PBEsol run on LaIrPtSi2 (P4/nmm), (100) surface, 8.4 Å film finished: DOS near EF (about ±0.2 eV) = 0.627 states/eV per atom
GLLB-SC run on MgZn2SSe2 (Cm) finished: calculated band-gap energy = 3.27 eV
r2SCAN run on Co2AuAgSn4 (P2/m), point defect V_Ag×, vs. pure elements, 32 atoms/cell finished: ΔEf = 0.91 eV
HSE06 run on MgSc6Ir5(001) slab (Immm), 13.7 Å thick film (remark: doubtful: it includes the strain energy of another functional's geometry) finished: specific surface energy = 1.96 J m-2
PET-OMat-S (machine-learned potential) run on Co2PtNi (I4/mmm) finished: B0 = 166 GPa
LDA run on In2CS (P-4m2) finished: calculated band-gap energy = 0.44 eV
LDA run on Sc2In3N5 (R3m), point defect V_In× (site 1 of 3), supercell of 30 atoms finished: cell spin magnetic moment = 3 μ_B, maximum atom-resolved spin moment = 0.841 μ_B
HSE06 run on HfTi3O8 (Immm) finished: atomic volume = 10.9 Å³/atom
r2SCAN run on ScCo2(10-10) slab (P6_3/mmc), 8.2 Å thick film finished: specific surface energy = 1.90 J m-2
DD-RSH-CAM run on HfZrO4 (I4_1md), point defect Ti_Hf, on 1 of 4 sublattice sites finished: calculated widest band gap in the vicinity of the Fermi level = 6.722 eV, calculated electronic gap between occupied and empty levels = 6.722 eV
r2SCAN run on TaNb2C2 (R-3m), point defect Sc_Nb, on 1 of 14 sublattice sites finished: DOS near EF (about ±0.4 eV) = 0.335 states/eV per atom
r2SCAN run on NiAuIn2, (11-20) film, about 8 Å thick, with Sn for the outermost In finished: calculated band-gap energy = 0.00 eV